Computed values

According to PBEsol on HSE06 geometries, Cu_{Ti} in anatase TiO₂ (charge +1, spin 2, about Cs symmetry, nucleus: Cu with 6 O at 1.94 to 2.04 Å, part of the defect and with the most spin) (remark: transition-metal guests' couplings missed their lab check; a lower, rearranged state exists; much of the isotropic part may be the PAW potential's error; the orbital term is left out, and may be large) has a ⁶³Cu isotropic hyperfine constant of -107 MHz.
According to PBEsol on HSE06 geometries, Cu_{Hf} in Hf1 O4 Zr1 (space group Pc) (polar orthorhombic phase, Hf and Zr in alternate (001) planes, charge +2, spin 3/2, about C1 symmetry, nucleus: Cu with 4 O at 1.80 to 1.87 Å, part of the defect, 2.78 Å from the atom with the most spin) (remark: transition-metal guests' couplings missed their lab check; a lower, rearranged state exists) has a ⁶³Cu isotropic hyperfine constant of -0.84 MHz and a ⁶³Cu anisotropic hyperfine constant b (A∥ = a + 2b) of 2.84 MHz.
At the DD-PBE0 on HSE06 geometries level, Cu_{Si} in α-quartz SiO₂ (space group P3₂21) (charge -1, spin 1, about C2 symmetry, nucleus: Cu with 4 O at 1.81 to 1.82 Å, part of the defect and with the most spin) (remark: transition-metal guests' couplings missed their lab check; much of the isotropic part may be the PAW potential's error; the orbital term is left out, and may be large) shows a ⁶³Cu isotropic hyperfine constant of -301 MHz.
According to r2SCAN on HSE06 geometries, Cu_{C} in cubic diamond (C) (charge 0, spin 3/2, about Td symmetry, nucleus: Cu with 4 C at 1.79 Å, part of the defect and with the most spin) (remark: transition-metal guests' couplings missed their lab check; much of the isotropic part may be the PAW potential's error; the orbital term is left out, and may be large) has a ⁶³Cu isotropic hyperfine constant of -157 MHz.